Computed values

LaCoO3 in Pnma, (001) facet, 5.4 Å thick layer
functional: DFT-r2SCAN
average nearest-neighbor distance ⟨dNN⟩: 1.942 Å
distance between the top and bottom atomic planes of the slab: 4.696 Å
shortest interatomic distance: 1.820 Å

Ta2NbSiC4 in P3m1, (11-20) facet, 4.9 Å thick layer
functional: DFT-PBEsol
E_surf: 2.05 J/m^2

TaFe4In in F-43m, N(i)× center, 24-atom cell, μi = μi(pure element)
functional: DFT (LDA)
remark: doubtful: it includes the strain energy of another functional's geometry
defect formation enthalpy ΔHf: -0.53 eV

TiBiAl2O6 in R3
functional: vdW-DF2
near-Fermi-level density of states (DOS, window half-width ≈ 0.4 eV): 0.379 states/eV per atom
spin polarisation near the Fermi level: 98.43 %
max. atomic spin moment ms: 0.876 μB